## B2CaPt6 (P6/mmm, no. 191), pressurized to 3 GPa
PBEsol+SOC results
volume: 15.8 Å³/atom

## CrHf5 (Cmmm, no. 65)
DFT-PBEsol results
volume: 19.8 Å³/atom